Computed values

Formula  Symmetry  System  Method  Remark  Result
GaAs  F-43m, #216  ordered Mn-for-Ga substitution (1 per 8 Ga sites), F-43m Ga7MnAs8 cell, zero net charge, (111)[11-2] shear deformation with all other strains free to relax  DFT (r2SCAN)  -  shear-induced dilatation at 1.4% shear strain 0.0 %; shear-induced dilatation at 3.5% shear strain 0.0 %; shear-induced dilatation at 7% shear strain -0.1 %; shear-induced dilatation at 10.5% shear strain -0.3 %; shear-induced dilatation at 14% shear strain -0.5 %; shear-induced dilatation at 17.5% shear strain -0.8 %
amorphous 2:1:3 indium-gallium-zinc oxide  -  O atom (neighbours Zn at 2.02 Å (which has 4 O), Zn at 2.04 Å (4 O), In at 2.12 Å (5 O), Zn at 2.21 Å (5 O); 2.69 Å from the defect) at an O vacancy (charge +2; the missing O was bonded to 2 In and 1 Zn; nearest metals Zn at 2.1 Å, In at 2.2 Å, In at 2.3 Å, In at 3.3 Å and Zn at 3.5 Å)  r²SCAN with a full core hole  such values missed their lab check; a learned potential made the glass  defect-induced shift of the same atom's O K-edge onset -0.56 eV; O K-edge XANES centroid shift (same atom, with defect minus without) 0.55 eV
diamond-cubic Ge  Fd-3m  vacancy of Ge next to interstitial F, at the measured lattice, charge 0, spin 1/2, about Cs symmetry, nucleus: Ge with 3 Ge at 2.46 to 2.57 Å and 1 F at 2.82 Å, 3.75 Å from the atom with the most spin, mean of 2 alike  hybrid DFT (HSE06)  sensitive to the k-mesh; rough, as it's sensitive to the k-mesh; the isotropic part lacks core polarization  ⁷³Ge isotropic HF parameter a -20.5 MHz; uniaxial part (A∥ − A_iso)/2 of the Ge-73 hyperfine tensor 0.47 MHz
fluorosilicate glass (SiOF) with 7% F (modelled as Si36F8O68)  -  reaction Si-O + HBr → Si-Br + H-O of one molecule with one Si-O bond, at one 1.63 Å bond picked for a low product, with the attacked Si bonded to 4 O, and the leaving O to 2 Si at an angle of 128° to the bond, with the molecule beside it, before it reacts  r²SCAN+rVV10  the glass is a bond-switching model  distance between the attacked Si and the leaving O 1.63 angstrom; Si(attacked)–Br(molecule) distance 3.76 angstrom; separation of the migrating hydrogen from the molecule-derived bromine 1.42 angstrom; distance d(O–H) between the leaving and transferred atoms 3.61 angstrom
O vacancy with added H and F near the interface of orthorhombic Hf0.5Zr0.5O2(100) on amorphous SiO2  -  0.7 Å beyond interface 1, inside orthorhombic Hf0.5Zr0.5O2  hybrid DFT (HSE06)  one site in one model; its depth differs with its charge  net spin magnetic moment in charge state 0 0.00 μB
ZrSiO4  I41/amd, #141  defect pair of Y on the Zr site and N on the O site, lowest formation energy configuration for each q  DD-r²SCAN  the pair may not be bound; not checked against measurements  (-1/-2) level relative to the valence band maximum 3.81 eV; shift per unit pressure of the (-1/-2) defect level measured from the valence band edge, ET − EV 8 meV/GPa; linear pressure coefficient of E_CBM − ε(-1/-2) 19 meV/GPa
gaseous SiH2(thf)  -  name: dihydrido(tetrahydrofuran)silicon  binary-encounter-Bethe (BEB) theory on Hartree-Fock orbitals with an ωB97M-V threshold  this method missed its lab check  maximum total ionisation cross section by electron impact 15.6 Å²
bare monoclinic HfO2(-111)  -  W atom (in Cl5W; bonded to 5 Cl, and to O of the surface) of reacted WCl6 (split into Cl5W (on Hf and O) and Cl (on Hf)), coverage 0.76 per nm²  HSE06 ΔSCF on r²SCAN+rVV10 geometries  not checked against measurements; other products may be lower; less sure, as electrons probably drifted into a level that the hole pulls down; less sure for a transition metal in a compound  ΔBE(W 4f7/2) vs. gas-phase WCl6 (reference W bonded to 6 Cl) -1.98 eV
an extra Co atom in amorphous LaAlO3  -  mean over cells' lowest sites  DD-PBE0 on r²SCAN geometries  not checked against measurements; a learned potential made the glass  (+3/+2) level relative to the valence band maximum 1.81 eV; (+2/+1) level relative to the valence band maximum 4.28 eV; (+1/0) level relative to the valence band maximum 4.77 eV
Al(CH3CH(CH2)CH3)2(Me-amd) adsorbed on Al/Cu-terminated θ-CuAl2(101)  -  Me-amd: N,N'-dimethylacetamidinate  optB88-vdW//rev-vdW-DF2  the same calculation in rev-vdW-DF2 missed its lab check on binding energies  adsorption Gibbs free energy ΔG_ads(T, p) at T = 200 °C and p = 10 Pa, harmonic approximation -0.13 eV; adsorption Gibbs free energy ΔG_ads(T, p) at T = 300 °C and p = 10 Pa, harmonic approximation 0.19 eV; adsorption Gibbs free energy ΔG_ads(T, p) at T = 400 °C and p = 10 Pa, harmonic approximation 0.52 eV
Cu  Fm-3m  cleavage through a sheet of Ag on Cu sites in the (111) plane, 2.01 Ag per nm² or 1 per 9 primitive cells of the plane, neutral cell, cut between atomic planes 2.06 Å apart  r²SCAN+rVV10 on r²SCAN geometries  not checked against measurements  change in the work of rigid separation from the pure host value, per silver atom -0.43 eV; critical stress σc for rigid cleavage, estimated at the r²SCAN peak-stress opening 23.1 GPa; estimated change in peak cohesive stress (σ_max − σ_max,pure)/σ_max,pure at the r2SCAN peak-traction opening -4.0 %
wurtzite GaN  P63mc, #186  defect pair of the N self-interstitial and Fe on the Ga site, charge -1, spin 3/2, about Cs symmetry, nucleus: N with 1 N at 1.39 Å, 2 Ga at 1.86 to 2.03 Å and 1 Fe at 1.91 Å, part of the defect, 1.91 Å from the atom with the most spin, mean of 2 alike  r²SCAN on HSE06 geometries  -  ¹⁴N quadrupole coupling constant e²qQ/h -3.55 MHz; local spin population from Voronoi analysis -0.068 electrons